First-principles data

magnesium cadmium zinc selenide Mg₂CdZnSe₄ [Pm, monoclinic] by DFT (PBEsol) -> volume 26 Å³/atom